HSE06 ΔSCF on r2SCAN geometries gives a hydroxyl's O at interstitial H (charge -1; with two electrons trapped on metals) in amorphous 4:1:1 indium-gallium-zinc oxide (remark: a learned potential made the glass; without the cell's charged background, about 0.2 eV higher per unit of positive charge; some sites may ionize in a larger cell; some sites aren't minima in HSE06; some sites include a lasting rearrangement of the glass; most sites are probably less stable than at charge +1) an O 1s core-level shift (CLS) from the mean O 1s binding energy of the defect-free film, averaged over the 3 sites with 1 In and 1 Ga nearest neighbours of 1.46 eV. HSE06 ΔSCF on r2SCAN geometries gives an O atom (neighbours Ga at 1.93 Å (which has 4 O), In at 2.02 Å (5 O), In at 2.09 Å (5 O); 2.4 Å from the defect) at an O vacancy holding two H (charge 0; as two H on metals; the missing O was bonded to 2 In, 1 Ga and 1 Zn; nearest metals Ga at 2.2 Å, Zn at 2.2 Å, In at 2.2 Å, In at 2.3 Å and In at 3.6 Å) in amorphous 10:1:1 indium-gallium-zinc oxide (remark: not checked against measurements; a learned potential made the glass) an oxygen 1s core-level binding energy minus its mean value in the film without defects of -0.03 eV. HSE06 ΔSCF predicts that an O atom (bonded to 2 Si at 1.77 to 1.79 Å and 1 Al at 1.91 Å; 4.6 Å from the defect's centre; 0.4 Å into the amorphous Al2O3 from the interface) at an O vacancy (charge +2; 0.6 Å into the amorphous Al2O3 from the interface) in a stack of amorphous Al2O3 on amorphous SiO2 (remark: atoms' shifts narrowly missed their lab check; one small model of the interface) has an O 1s XPS peak shift toward higher binding energy from the average position inside the amorphous Al2O3 before the defect is introduced of 3.04 eV. HSE06 ΔSCF gives an O atom (bonded to 2 Al at 1.73 to 1.74 Å with an angle of 138°; 4.9 Å from the defect's centre; 1.8 Å into the amorphous Al2O3 from the interface) at an O vacancy (charge +2; 2.8 Å into the amorphous In3GaZn2O8 from the interface) in a stack of amorphous Al2O3 on amorphous In3GaZn2O8 (remark: atoms' shifts narrowly missed their lab check; one small model of the interface; includes a wider rearrangement of the stack; atoms move off their sites) an O 1s core-level shift (CLS) referenced to the same atom in the defect-free cell of 0.75 eV. r2SCAN ΔSCF on r2SCAN+rVV10 geometries predicts that an O atom (bonded to C and Si of the surface) of reacted atomic O (turned into CH3O (with CH3 from the slab, on Si)) on α-cristobalite SiO2(101) with 4.9 Si-CH3 per nm² (coverage 0.61 per nm²) (remark: not checked against measurements; other products may be lower) has a ΔBE(O 1s) vs. gas-phase H2O (reference O bonded to 2 H) of -2.60 eV, an initial-state contribution to the O 1s core-level shift relative to O bonded to 2 H in gas-phase H2O of -0.18 eV and a final-state effect on the O 1s core-electron binding energy shift from O bonded to 2 H in gaseous H2O of -2.42 eV. PBEsol ΔSCF on HSE06 geometries predicts that an O atom (bonded to 2 Al at 1.70 to 1.77 Å with an angle of 133°; 2.2 Å from the defect's centre; 2.2 Å into the amorphous Al2O3 from the interface) at an O vacancy (charge 0; 0.4 Å into the amorphous Al2O3 from the interface) in a stack of Al2O3 on InGaZnO4 (both amorphous) (remark: atoms' shifts narrowly missed their lab check; one small model of the interface; includes a wider rearrangement of the stack; not converged with the cell's size) has an O 1s core-level shift (CLS) referenced to the same atom in the defect-free cell of -0.74 eV and an initial-state O 1s binding energy shift relative to the same atom in the defect-free structure of -0.41 eV. r2SCAN ΔSCF gives an O atom (bonded to 3 Hf at 2.04 to 2.08 Å; 3.8 Å into the monoclinic HfO2(010) from the electrode's outer plane) in a stack of monoclinic HfO2(010) between Pt(111) electrodes (remark: atoms' shifts narrowly missed their lab check; one small model of the interface; the shift's zero is unsure by a few tenths of an eV) an O 1s binding energy shift relative to the average in monoclinic HfO2(010) at 3 to 5.5 Å from the metal of -0.31 eV. r2SCAN ΔSCF on HSE06 geometries gives an O atom (bonded to 2 Zr at 2.05 to 2.18 Å and 1 Hf at 2.06 Å; 2.5 Å from the defect's centre; 2.9 Å into the orthorhombic Hf0.5Zr0.5O2 from the interface) at an O vacancy (charge -2; 1.8 Å into the orthorhombic Hf0.5Zr0.5O2 from the interface) in a stack of orthorhombic Hf0.5Zr0.5O2(100) on amorphous SiO2 (remark: atoms' shifts narrowly missed their lab check; one small model of the interface; the alloy is an ordered stand-in) an O 1s core-level shift (CLS) referenced to the same atom in the defect-free cell of -0.06 eV. LAK ΔSCF on r2SCAN geometries predicts that an O atom (neighbours Ga at 1.83 Å (which has 4 O), Zn at 1.95 Å (4 O), In at 2.06 Å (5 O); 2.53 Å from the defect) at an O vacancy (charge 0; the missing O was bonded to 1 In and 2 Zn; nearest metals Zn at 1.9 Å, In at 1.9 Å, Zn at 2.3 Å, Ga at 2.8 Å and Ga at 3.0 Å) in non-crystalline InGaZnO4 (remark: not checked against measurements; a learned potential made the glass) has an oxygen 1s core-level binding energy minus its mean value in the film without defects of 0.16 eV. LAK ΔSCF on r2SCAN geometries gives an O atom (neighbours In at 2.10 Å (which has 4 O), In at 2.12 Å (5 O), In at 2.21 Å (5 O); 2.67 Å from the defect) at an O vacancy holding one H (charge +1; as H on metal; the missing O was bonded to 3 In; nearest metals In at 2.2 Å, In at 2.2 Å, In at 2.3 Å, In at 3.8 Å and In at 3.8 Å) in non-crystalline In2O3 (remark: not checked against measurements; a learned potential made the glass; without the cell's charged background, about 0.2 eV higher per unit of positive charge) an oxygen 1s core-level binding energy minus its mean value in the film without defects of 0.02 eV. PBEsol ΔSCF on r2SCAN geometries predicts that Si incorporated on the Ga sublattice neighboring the Ga vacancy in beta-Ga2O3 (charge -2, on the Ga site with 4 O at 1.84 to 1.87 Å, atom: O with 1 Si at 1.75 Å and 2 Ga at 1.95 Å, 1.7 Å from the defect) (remark: such values missed their lab check) has an O 1s core-level shift relative to the same site in the perfect crystal of -0.84 eV and an O 1s XPS chemical shift vs. the mean of all oxygen sites in the defect-free crystal of -1.06 eV. PBEsol ΔSCF on HSE06 geometries gives an O atom (bonded to 1 P at 1.61 Å and 1 Si at 1.61 Å with an angle of 173°; bonded to the added P; 3.8 Å into the amorphous SiO2 from the interface) at a Si dangling bond (backed by three O) with P in place of the Si (charge 0; 3.1 Å into the amorphous SiO2 from the interface) in a stack of SiO2 on (001)-oriented Si (remark: atoms' shifts narrowly missed their lab check; one small model of the interface) an O 1s XPS peak shift toward higher binding energy from the average position inside the amorphous SiO2 before the defect is introduced of -0.13 eV, an O 1s initial-state shift with respect to the average binding energy in the interior of the amorphous SiO2 without the defect of 0.27 eV and a screening contribution to the O 1s binding-energy shift with respect to the average inside the a-SiO2 without the defect of -0.40 eV. LAK ΔSCF on r2SCAN geometries predicts that an O atom (neighbours Zn at 1.82 Å (which has 4 O), Zn at 1.89 Å (4 O), Zn at 1.91 Å (4 O); 2.63 Å from the defect) at an O vacancy (charge +2; the missing O was bonded to 1 Ga and 2 Zn; nearest metals Zn at 1.9 Å, Ga at 2.4 Å, Zn at 2.5 Å, Ga at 2.8 Å and Zn at 3.6 Å) in amorphous 1:3:6 indium-gallium-zinc oxide (remark: not checked against measurements; a learned potential made the glass; without the cell's charged background, about 0.2 eV higher per unit of positive charge) has an oxygen 1s core-level binding energy minus its mean value in the film without defects of -0.89 eV. HSE06 ΔSCF predicts that an O atom (bonded to 1 H at 0.98 Å, 1 Al at 1.92 Å and 1 Zn at 2.07 Å; bonded to the added H; 0.1 Å into the amorphous InGaZn4O7 from the interface) at C on O's site with added H (charge +4; spin moment 1 μB; 1.6 Å into the amorphous InGaZn4O7 from the interface) in a stack of Al2O3 on InGaZn4O7 (both amorphous) (remark: atoms' shifts narrowly missed their lab check; one small model of the interface; the mean of any spin-split line; includes a wider rearrangement of the stack; a lower structure may be missing) has an O 1s core-level shift (CLS) referenced to the same atom in the defect-free cell of 2.28 eV. r2SCAN ΔSCF on HSE06 geometries gives an O atom (bonded to 3 Si at 1.75 to 1.88 Å; 4.6 Å from the defect's centre; 4.8 Å into the amorphous SiO2 from the interface) at an O vacancy (charge +2; 4.4 Å into the amorphous SiO2 from the interface) in a stack of amorphous InGaZnO4 capped with amorphous SiO2 (model no. 2) (remark: atoms' shifts narrowly missed their lab check; one small model of the interface; not converged with the cell's size; includes this model's interface dipole) an O 1s XPS peak shift toward higher binding energy from the average position inside the amorphous InGaZnO4 before the defect is introduced of 4.93 eV. HSE06 ΔSCF on r2SCAN geometries gives In incorporated on the Zn sublattice neighboring the Zn vacancy in wurtzite ZnO (P6_3mc) (charge -1, atom: O with 3 Zn at 1.88 to 1.89 Å, 2.1 Å from the defect) (remark: such values missed their lab check) an O 1s core-level shift (CLS) referenced to the ideal bulk crystal of -1.60 eV. r2SCAN ΔSCF gives N incorporated on the O sublattice neighboring the O vacancy in m-HfO2 (charge +1, on the O site with 3 Hf at 2.04 to 2.14 Å and the O site with 4 Hf at 2.14 to 2.25 Å, atom: O with 4 Hf at 2.02 to 2.29 Å, 4.1 Å from the defect) (remark: such values missed their lab check) an O 1s core-level shift relative to the same site in the perfect crystal of 0.58 eV, an O 1s XPS chemical shift vs. the mean of all oxygen sites in the defect-free crystal of 0.82 eV, an initial-state term of ΔEB(O 1s) (defective minus perfect crystal, same site) of 0.58 eV and a final-state term of the O 1s CLS (referenced to the equivalent site in the defect-free bulk) of 0.00 eV. HSE06 ΔSCF on r2SCAN geometries gives an O atom (neighbours Zn at 2.01 Å (which has 4 O), In at 2.12 Å (5 O), In at 2.24 Å (5 O)) in amorphous In-Zn oxide (In:Zn = 1:1) (defect-free, quenched sample 1) (remark: not checked against measurements; a learned potential made the glass) an oxygen 1s core-level binding energy minus its mean value in the film without defects of -0.07 eV. r2SCAN ΔSCF on HSE06 geometries gives an O atom (bonded to 2 Si at 1.65 to 1.66 Å with an angle of 148°; 0.2 Å into the Si from the interface) in a stack of Al2O3 on (001)-oriented Si (remark: atoms' shifts narrowly missed their lab check; one small model of the interface; includes this model's interface dipole) an O 1s core-level shift with respect to the mean binding energy in the a-Al2O3 interior of -0.29 eV. r2SCAN ΔSCF gives an O atom (of a hydroxyl; neighbours In at 2.24 Å (which has 6 O), In at 2.28 Å (5 O), In at 2.29 Å (6 O); H at 0.976 Å; 0.98 Å from the defect) at interstitial H (charge -1; as a hydroxyl; nearest metals In at 2.6 Å, In at 2.7 Å, Ga at 2.8 Å, In at 2.8 Å and In at 3.0 Å) in amorphous In-Ga oxide (In:Ga = 1:1) (remark: a learned potential made the glass; the structure isn't a minimum in HSE06; metals trap two of the electrons, and in HSE06 such forms are almost never as stable as charge +1; includes a lasting rearrangement of the glass; without the cell's charged background, about 0.2 eV higher per unit of positive charge) an oxygen 1s core-level binding energy minus its mean value in the film without defects of 1.54 eV. HSE06 ΔSCF on r2SCAN geometries predicts that an O atom (of a hydroxyl; neighbours In at 2.15 Å (which has 5 O), In at 2.25 Å (5 O), In at 2.35 Å (4 O); H at 0.981 Å; 0.98 Å from the defect) at interstitial H (charge -1; as a hydroxyl; nearest metals In at 2.5 Å, In at 2.7 Å, Zn at 2.7 Å, In at 2.8 Å and Ga at 3.0 Å) in amorphous 2:1:1 indium-gallium-zinc oxide (remark: a learned potential made the glass; metals trap two of the electrons, and in HSE06 such forms are almost never as stable as charge +1; includes a lasting rearrangement of the glass; without the cell's charged background, about 0.2 eV higher per unit of positive charge) has an oxygen 1s core-level binding energy minus its mean value in the film without defects of 1.71 eV. r2SCAN ΔSCF on r2SCAN+rVV10 geometries gives an O atom (in C2HF3O2; bonded to C, and to Si of the surface) of reacted CF3COOH (inserted into a surface Si-Si bond) on Si(100)-(2×1), with one OH and one H on each dimer, and every OH on the same side of the row (coverage 0.85 per nm²) (remark: not checked against measurements; other products may be lower) a ΔBE(O 1s) vs. O bonded to C in CF3COOH(g) of -2.88 eV, an O 1s binding-energy shift excluding final-state relaxation, relative to O bound to C in gaseous CF3COOH of -0.28 eV and an electronic relaxation part of the oxygen 1s XPS shift, referenced to O attached to C in CF3COOH vapour of -2.60 eV. r2SCAN ΔSCF on r2SCAN+rVV10 geometries gives an O atom (bonded to H and C) of intact adsorbed acetic acid on bare CoSi2(111), ending in a Si-Co-Si trilayer (coverage 0.91 per nm²) (remark: not checked against measurements; at best metastable, as a reacted form is lower) an O 1s BE shift (adsorbate-free surface WF added, ref. O bound to H and C in AcOH gas) of -1.42 eV, an initial-state part of the O 1s shift (relative to O bonded to H and C in gaseous AcOH, after adding the adsorbate-free surface's work function) of 2.06 eV and a final-state (screening) part of the O 1s shift (relative to O bonded to H and C in gaseous AcOH, after adding the adsorbate-free surface's work function) of -3.48 eV. r2SCAN ΔSCF predicts that the O vacancy neighboring the O vacancy in monoclinic ZrO2 (P2_1/c) (charge 0, on the O site with 4 Zr at 2.15 to 2.27 Å, atom: O with 4 Zr at 2.13 to 2.34 Å, 2.5 Å from the defect) (remark: such values missed their lab check) has an O 1s core-level shift relative to the same site in the perfect crystal of 0.07 eV, an O 1s XPS chemical shift vs. the mean of all oxygen sites in the defect-free crystal of 0.29 eV, an initial-state term of ΔEB(O 1s) (defective minus perfect crystal, same site) of 0.18 eV and a final-state term of the O 1s CLS (referenced to the equivalent site in the defect-free bulk) of -0.11 eV. r2SCAN ΔSCF on HSE06 geometries predicts that an O atom (bonded to 2 Si at 1.70 to 1.74 Å and 1 Hf at 2.27 Å; 3.7 Å from the defect's centre; 0.1 Å into the amorphous HfO2 from the interface) at an O vacancy (charge +2; 3.1 Å into the amorphous SiO2 from the interface) in a stack of HfO2 on SiO2 (both amorphous) (remark: atoms' shifts narrowly missed their lab check; one small model of the interface; includes a wider rearrangement of the stack) has an O 1s core-level shift (CLS) referenced to the same atom in the defect-free cell of 1.73 eV. r2SCAN ΔSCF gives an O atom (bonded to 3 Ti at 2.10 to 2.40 Å and 2 Zr at 2.17 to 2.32 Å; 2.9 Å from the defect's centre; 1.5 Å outside the electrode's outer plane that the polarization points away from) at F on O's site (1.3 Å outside the electrode's outer plane that the polarization points away from) in a stack of orthorhombic Hf0.5Zr0.5O2 between TiN(111) electrodes with 5.6 more O per nm² (remark: atoms' shifts narrowly missed their lab check; one small model of the interface; the oxide has a head-to-head domain wall) an O 1s core-level shift (CLS) referenced to the same atom in the defect-free cell of 0.13 eV. r2SCAN ΔSCF on HSE06 geometries gives an O atom (bonded to 3 Al at 1.73 to 1.89 Å; 1.8 Å from the defect's centre; 3.1 Å into the amorphous Al2O3 from the interface) at an O vacancy (charge +2; 1.9 Å into the amorphous Al2O3 from the interface) in a stack of HfO2 on Al2O3 (both amorphous) (remark: atoms' shifts narrowly missed their lab check; one small model of the interface; includes a wider rearrangement of the stack) an O 1s core-level shift (CLS) referenced to the same atom in the defect-free cell of 0.96 eV. r2SCAN ΔSCF on r2SCAN+rVV10 geometries predicts that an O atom (in Cl2HMoO2; bonded to Mo, and to Si and Ge of the surface) of reacted MoO2Cl2 (split into Cl2MoO (on Ge and H) and O (on Ge and Si)) on dimer-reconstructed Si0.5Ge0.5(100) bearing OH on Si and H on Ge in all dimers, in an alternating left-right pattern along the row (coverage 0.82 per nm²) (remark: not checked against measurements; one random arrangement of the alloy; other products may be lower) has a ΔBE(O 1s) vs. O bonded to Mo in MoO2Cl2(g) of -2.68 eV, an O 1s binding-energy shift excluding final-state relaxation, relative to O bound to Mo in gaseous MoO2Cl2 of -0.98 eV and an electronic relaxation part of the oxygen 1s XPS shift, referenced to O attached to Mo in MoO2Cl2 vapour of -1.70 eV. PBEsol ΔSCF on HSE06 geometries predicts that an O atom (bonded to 2 Si at 1.62 to 1.64 Å with an angle of 132°; 4.3 Å from the defect's centre; 5.4 Å into the amorphous SiO2 from the interface) at an O vacancy (charge +2; 4.0 Å into the amorphous SiO2 from the interface) in a stack of SiO2 on a 4H-SiC(11-20) substrate (remark: atoms' shifts narrowly missed their lab check; one small model of the interface; not converged with the cell's size) has an O 1s core-level shift (CLS) referenced to the same atom in the defect-free cell of 1.02 eV and an initial-state O 1s binding energy shift relative to the same atom in the defect-free structure of 1.07 eV. PBEsol ΔSCF on r2SCAN+rVV10 geometries predicts that a surface O atom (bonded to 2 La, and to Zr of the adsorbate; level with the adsorbate-free surface's top heavy atom) beside the adsorbed product of the step O-H* + ZrCp(NMe2)3 → O-Zr(C5H5)(NMe2)2* + HNMe2 on (0001) face of hexagonal-phase La2O3 after hydroxylation, with OH at an areal density of 10.0 nm⁻² (coverage 0.83 per nm²) (remark: its lab check passed, but had no case like this; one of several forms of this termination; the surface is metastable, as it has a lower form; the substrate's O line converged slowly; the product may have lower forms; a little less sure, as it converged slowly) has an O 1s binding energy shift relative to the substrate peak of 0.54 eV. r2SCAN ΔSCF predicts that an O atom (neighbours Zn at 2.04 Å (which has 3 O), Zn at 2.08 Å (4 O), In at 2.19 Å (6 O), In at 2.22 Å (6 O); 2.57 Å from the defect) at an O vacancy holding one H (charge -1; as H on metal; the missing O was bonded to 2 In and 2 Zn; nearest metals Zn at 1.8 Å, Zn at 1.9 Å, In at 2.1 Å, In at 2.5 Å and Zn at 3.6 Å) in amorphous 4:2:3 indium-gallium-zinc oxide (remark: not checked against measurements; a learned potential made the glass; it may ionize in a larger cell; metals trap two of the electrons, and in HSE06 such forms are almost never as stable as charge +1; without the cell's charged background, about 0.2 eV higher per unit of positive charge) has an oxygen 1s core-level binding energy minus its mean value in the film without defects of -0.51 eV. r2SCAN ΔSCF on HSE06 geometries predicts that an O atom (bonded to 2 Al at 1.69 to 1.74 Å with an angle of 143°; 1.6 Å into the amorphous Al2O3 from the interface) in a stack of Al2O3 on the In-terminated InAs(001) surface (remark: atoms' shifts narrowly missed their lab check; one small model of the interface) has an O 1s core-level shift with respect to the mean binding energy in the a-Al2O3 interior of -1.45 eV.